crystal; system; method; remark; result
indium zinc oxide (amorphous, 1 In per 1 Zn); "Zn atom (with a share of the trapped electrons; neighbours O at 1.97, 2.03 and 2.11 Å; nearest metal In at 2.73 Å; 2.41 Å from the defect) at interstitial H (charge -1; as a hydroxyl; nearest metals Zn at 2.4 Å, Zn at 2.5 Å, In at 2.5 Å, In at 2.6 Å and In at 2.7 Å)"; r²SCAN ΔSCF; "not checked against measurements; a learned potential made the glass; it may ionize in a larger cell; metals trap two of the electrons, and in HSE06 such forms are almost never as stable as charge +1; includes a lasting rearrangement of the glass; without the cell's charged background, about 0.2 eV higher per unit of positive charge"; Zn 2p BE shift vs. mean Zn BE of the defect-free film -0.12 eV
amorphous InGaZnO4 (cooled at 270 K/ps); "Zn atom (neighbours O at 1.88, 1.94 and 2.11 Å; H at 1.67 Å; nearest metal In at 2.98 Å; 1.67 Å from the defect) at interstitial H (charge -1; as H on metal; nearest metals Zn at 1.7 Å, In at 1.8 Å, Ga at 3.0 Å, Zn at 3.0 Å and Ga at 3.5 Å)"; LAK ΔSCF on r²SCAN geometries; "not checked against measurements; a learned potential made the glass; usually not the lowest form at this charge; without the cell's charged background, about 0.2 eV higher per unit of positive charge"; Zn 2p BE shift vs. mean Zn BE of the defect-free film -0.18 eV
silicon; (Li_i + Zn_Si) complex, charge -1, atom: Zn with 4 Si at 2.30 to 2.40 Å and 1 Li at 2.33 Å, part of the defect; r²SCAN ΔSCF; "such values missed their lab check, which had only other elements; one k-point can split like atoms by about 0.3 eV"; "Zn 2p core-level binding energy shift relative to substitutional Zn on the Si site in charge state -2 0.58 eV; initial-state Zn 2p binding-energy shift with respect to the Zn_Si defect with charge -2 0.53 eV; final-state component of the Zn 2p CLS (vs. Zn_Si with q = -2) 0.05 eV"
amorphous In-Ga-Zn oxide (In:Ga:Zn = 3:1:2); "Zn atom (neighbours O at 1.92, 1.98 and 2.03 Å; H at 1.71 Å; nearest metal In at 2.88 Å; 1.71 Å from the defect) at an O vacancy holding one H (charge +1; as H on metal; the missing O was bonded to 2 In, 1 Ga and 1 Zn; nearest metals Zn at 2.0 Å, In at 2.1 Å, Ga at 2.3 Å, In at 2.5 Å and Zn at 3.2 Å)"; r²SCAN ΔSCF; "not checked against measurements; a learned potential made the glass; without the cell's charged background, about 0.2 eV higher per unit of positive charge"; Zn 2p BE shift vs. mean Zn BE of the defect-free film 0.55 eV
amorphous InGaZn4O7 capped with amorphous Al2O3; "Zn atom (bonded to 4 O at 1.90 to 2.16 Å and 1 Zn at 2.69 Å; 4.4 Å from the defect's centre; 4.4 Å into the amorphous InGaZn4O7 from the interface) at C on O's site with added H (charge +4; spin moment 1 μB; 1.6 Å into the amorphous InGaZn4O7 from the interface) in a stack"; HSE06 ΔSCF; "atoms' shifts narrowly missed their lab check; one small model of the interface; the mean of any spin-split line; includes a wider rearrangement of the stack; a lower structure may be missing"; Zn 2p XPS peak shift toward higher binding energy from the average position inside the amorphous InGaZn4O7 before the defect is introduced 1.11 eV
amorphous In-Ga-Zn oxide (In:Ga:Zn = 1:1:4); "Zn atom (neighbours O at 1.91, 1.91, 1.93 and 2.13 Å; nearest metal Zn at 2.71 Å), defect-free, quenched sample 4"; HSE06 ΔSCF on r²SCAN geometries; "not checked against measurements; a learned potential made the glass"; Zn 2p BE shift vs. mean Zn BE of the defect-free film 0.04 eV
amorphous In-Ga-Zn oxide (In:Ga:Zn = 1:2:1); "Zn atom (neighbours O at 1.91, 1.94 and 2.18 Å; H at 1.61 Å; nearest metal Ga at 3.14 Å; 1.61 Å from the defect) at interstitial H (charge -1; as H on metal; nearest metals Zn at 1.6 Å, In at 1.9 Å, Ga at 2.8 Å, In at 2.9 Å and In at 2.9 Å)"; r²SCAN ΔSCF; "not checked against measurements; a learned potential made the glass; usually not the lowest form at this charge; without the cell's charged background, about 0.2 eV higher per unit of positive charge"; Zn 2p BE shift vs. mean Zn BE of the defect-free film -0.10 eV
amorphous In-Ga-Zn-O (In:Ga:Zn = 4:2:3); "Zn atom (neighbours O at 1.95, 1.99, 2.01 and 2.19 Å; nearest metal Zn at 2.77 Å; 2.56 Å from the defect) at an O vacancy (charge +2; the missing O was bonded to 2 In, 1 Ga and 1 Zn; nearest metals Ga at 2.0 Å, In at 2.1 Å, In at 2.5 Å, Zn at 2.6 Å and Zn at 3.2 Å)"; r²SCAN ΔSCF; "not checked against measurements; a learned potential made the glass; without the cell's charged background, about 0.2 eV higher per unit of positive charge"; Zn 2p BE shift vs. mean Zn BE of the defect-free film 0.96 eV
indium zinc oxide (amorphous, 1 In per 5 Zn); "Zn atom (neighbours O at 1.89, 1.95 and 2.01 Å; H at 1.71 Å; nearest metal Zn at 2.75 Å; 1.71 Å from the defect) at an O vacancy holding two H (charge 0; as two H on metals; the missing O was bonded to 1 In and 3 Zn; nearest metals Zn at 2.0 Å, Zn at 2.1 Å, In at 2.4 Å, Zn at 2.6 Å and Zn at 2.6 Å)"; r²SCAN ΔSCF; "not checked against measurements; a learned potential made the glass"; Zn 2p BE shift vs. mean Zn BE of the defect-free film 0.13 eV
amorphous In-Zn oxide (In:Zn = 2:1); "Zn atom (neighbours O at 1.90, 1.92 and 2.00 Å; H at 1.76 Å; nearest metal Zn at 3.13 Å; 1.76 Å from the defect) at an O vacancy holding one H (charge +1; as H on metal; the missing O was bonded to 3 In and 1 Zn; nearest metals Zn at 2.2 Å, In at 2.2 Å, In at 2.3 Å, In at 2.3 Å and Zn at 3.4 Å)"; HSE06 ΔSCF on r²SCAN geometries; "not checked against measurements; a learned potential made the glass; without the cell's charged background, about 0.2 eV higher per unit of positive charge"; Zn 2p BE shift vs. mean Zn BE of the defect-free film 0.20 eV
amorphous In-Ga-Zn-O (In:Ga:Zn = 5:1:6); "Zn atom (with a share of the trapped electrons; neighbours O at 2.00, 2.24 and 2.26 Å; H at 1.67 Å; nearest metal Zn at 2.46 Å; 1.67 Å from the defect) at an O vacancy holding one H (charge -1; as H on metal; the missing O was bonded to 1 In and 3 Zn; nearest metals Zn at 1.6 Å, Zn at 1.8 Å, In at 2.0 Å, Zn at 2.2 Å and Zn at 3.1 Å)"; r²SCAN ΔSCF; "not checked against measurements; a learned potential made the glass; it may ionize in a larger cell; metals trap two of the electrons, and in HSE06 such forms are almost never as stable as charge +1; without the cell's charged background, about 0.2 eV higher per unit of positive charge"; Zn 2p BE shift vs. mean Zn BE of the defect-free film -0.33 eV
gallium zinc oxide (amorphous, 5 Ga per 1 Zn); "Zn atom (neighbours O at 1.91, 1.94, 1.98 and 2.04 Å; nearest metal Ga at 3.11 Å), no defects, quench #1"; HSE06 ΔSCF on r²SCAN geometries; "not checked against measurements; a learned potential made the glass"; Zn 2p BE shift vs. mean Zn BE of the defect-free film -0.24 eV
amorphous In-Ga-Zn-O (In:Ga:Zn = 5:1:3); "Zn atom (neighbours O at 1.93, 2.02 and 2.06 Å; H at 1.64 Å; nearest metal Zn at 2.74 Å; 1.64 Å from the defect) at an O vacancy holding one H (charge +1; as H on metal; the missing O was bonded to 2 In and 2 Zn; nearest metals Zn at 1.7 Å, In at 2.5 Å, In at 2.7 Å, Zn at 2.8 Å and Ga at 3.1 Å)"; HSE06 ΔSCF on r²SCAN geometries; "not checked against measurements; a learned potential made the glass; includes a lasting rearrangement of the glass; without the cell's charged background, about 0.2 eV higher per unit of positive charge"; Zn 2p BE shift vs. mean Zn BE of the defect-free film 0.35 eV
amorphous In-Ga-Zn-O (In:Ga:Zn = 1:1:2); "Zn atom (neighbours O at 1.91, 1.95, 2.00 and 2.05 Å; nearest metal Zn at 3.00 Å), no defects, quench #5"; r²SCAN ΔSCF; "not checked against measurements; a learned potential made the glass"; Zn 2p BE shift vs. mean Zn BE of the defect-free film -0.20 eV
amorphous In-Ga-Zn-O (In:Ga:Zn = 2:1:1); "Zn atom (with a share of the trapped electrons; neighbours O at 1.88, 2.04 and 2.25 Å; nearest metal In at 2.86 Å; 1.59 Å from the defect) at an O vacancy (charge 0; the missing O was bonded to 2 In and 2 Zn; nearest metals Zn at 1.6 Å, In at 1.9 Å, In at 2.2 Å, Zn at 2.4 Å and In at 3.5 Å)"; HSE06 ΔSCF on r²SCAN geometries; "not checked against measurements; a learned potential made the glass"; Zn 2p BE shift vs. mean Zn BE of the defect-free film 0.46 eV
indium zinc oxide (amorphous, 1 In per 3 Zn); "Zn atom (with a share of the trapped electrons; neighbours O at 2.01, 2.01 and 2.12 Å; nearest metal Zn at 2.44 Å; 4.29 Å from the defect) at interstitial H (charge -1; as a hydroxyl; nearest metals Zn at 2.2 Å, Zn at 2.4 Å, Zn at 2.4 Å, In at 2.6 Å and Zn at 2.7 Å)"; HSE06 ΔSCF on r²SCAN geometries; "not checked against measurements; a learned potential made the glass; it may ionize in a larger cell; metals trap two of the electrons, and in HSE06 such forms are almost never as stable as charge +1; includes a lasting rearrangement of the glass; without the cell's charged background, about 0.2 eV higher per unit of positive charge"; Zn 2p BE shift vs. mean Zn BE of the defect-free film -0.06 eV
amorphous In-Ga-Zn-O (In:Ga:Zn = 3:1:1); "Zn atom (neighbours O at 1.98, 2.00, 2.02, 2.08 and 2.11 Å; nearest metal Ga at 2.79 Å), no defects, quench #2"; LAK ΔSCF on r²SCAN geometries; "not checked against measurements; a learned potential made the glass"; Zn 2p BE shift vs. mean Zn BE of the defect-free film -0.15 eV
gallium zinc oxide (amorphous, 1 Ga per 5 Zn); "Zn atom (neighbours O at 1.93, 1.93 and 2.01 Å; H at 1.78 Å; nearest metal Zn at 2.71 Å; 1.78 Å from the defect) at an O vacancy holding one H (charge +1; as H on metal; the missing O was bonded to 4 Zn; nearest metals Zn at 1.8 Å, Zn at 1.9 Å, Zn at 1.9 Å, Zn at 2.7 Å and Ga at 3.8 Å)"; HSE06 ΔSCF on r²SCAN geometries; "not checked against measurements; a learned potential made the glass; without the cell's charged background, about 0.2 eV higher per unit of positive charge"; Zn 2p BE shift vs. mean Zn BE of the defect-free film 0.52 eV
zinc oxide; (Li_i + S_O) complex, charge +1, atom: Zn with 3 O at 1.90 to 2.03 Å, 1 S at 2.27 Å and 1 Li at 2.45 Å, 2.3 Å from the defect; PBEsol ΔSCF on r²SCAN geometries; such values missed their lab check, which had only other elements; E_B(Zn 2p) − E_B(Zn 2p, perfect crystal) 0.83 eV
amorphous InGaZnO4 capped with amorphous SiO2; "Zn atom (bonded to 3 O at 1.90 to 1.95 Å; 3.5 Å into the amorphous InGaZnO4 from the interface) in a stack"; PBEsol ΔSCF on HSE06 geometries; "atoms' shifts narrowly missed their lab check; one small model of the interface"; "Zn 2p core-electron binding energy shift (ΔCEBE), with the a-InGaZnO4 interior average set to zero 0.20 eV; initial-state component of the zinc 2p chemical shift from the mean peak position inside the amorphous InGaZnO4 0.34 eV; core-hole screening contribution to the Zn 2p shift with respect to the average line in the interior of the amorphous InGaZnO4 -0.14 eV"
amorphous InGaZnO4 capped with amorphous Al2O3; "Zn atom (bonded to 3 O at 2.04 to 2.18 Å and 1 Ga at 2.41 Å; 3.4 Å from the defect's centre; 1.8 Å into the amorphous InGaZnO4 from the interface) at C on O's site with added H (charge +3; 0.3 Å into the amorphous InGaZnO4 from the interface) in a stack"; HSE06 ΔSCF; "atoms' shifts narrowly missed their lab check; one small model of the interface; includes a wider rearrangement of the stack; atoms move off their sites; a lower structure may be missing"; Zn 2p core-level shift relative to the same atom in the defect-free structure 0.37 eV
amorphous HfO2 on amorphous In3GaZn2O8; "Zn atom (bonded to 4 O at 1.91 to 2.05 Å; 2.4 Å into the amorphous In3GaZn2O8 from the interface) in a stack"; PBEsol ΔSCF on HSE06 geometries; "atoms' shifts narrowly missed their lab check; one small model of the interface"; "Zn 2p core-electron binding energy shift (ΔCEBE), with the a-In3GaZn2O8 interior average set to zero -0.33 eV; initial-state component of the zinc 2p chemical shift from the mean peak position inside the amorphous In3GaZn2O8 -0.23 eV; core-hole screening contribution to the Zn 2p shift with respect to the average line in the interior of the amorphous In3GaZn2O8 -0.10 eV"
amorphous InGa3Zn2O8 capped with amorphous HfO2; "Zn atom (bonded to 3 O at 1.88 to 2.00 Å; 3.6 Å into the amorphous InGa3Zn2O8 from the interface) in a stack"; HSE06 ΔSCF; "atoms' shifts narrowly missed their lab check; one small model of the interface"; Zn 2p core-electron binding energy shift (ΔCEBE), with the a-InGa3Zn2O8 interior average set to zero 0.03 eV
amorphous In-Ga-Zn-O (In:Ga:Zn = 1:3:2); "Zn atom (neighbours O at 1.94, 2.04 and 2.07 Å; H at 1.66 Å; nearest metal Ga at 2.83 Å; 1.66 Å from the defect) at an O vacancy holding one H (charge +1; as H on metal; the missing O was bonded to 1 In, 1 Ga and 1 Zn; nearest metals Zn at 1.8 Å, In at 2.2 Å, Ga at 2.7 Å, Zn at 3.3 Å and Zn at 3.7 Å)"; r²SCAN ΔSCF; "not checked against measurements; a learned potential made the glass; without the cell's charged background, about 0.2 eV higher per unit of positive charge"; Zn 2p BE shift vs. mean Zn BE of the defect-free film 0.19 eV